crystal & space group & case & theory & remark & result \\
\hline
C$_4$H$_4$N$_8$O$_2$ & No. 14 & -1.2% [001] uniaxial strain & r²SCAN+D3(BJ) & - & directionally averaged hole effective mass (harmonic mean) 2.965 m_e; strain energy 0.005 meV atom⁻¹; uniaxial stress (tension positive) -0.038 GPa \\
PtS$_2$Cl$_6$ & No. 2 & external pressure of 1 GPa & TASK & doubtful & directionally averaged hole effective mass (harmonic mean) 2.413 m_e \\
Sr$_2$NCl & No. 166 & - & LDA & doubtful & directionally averaged hole effective mass (harmonic mean) 2.524 m_e \\
LiAlW$_2$O$_8$ & No. 164 & - & PBEsol & doubtful & directionally averaged hole effective mass (harmonic mean) 2.146 m_e \\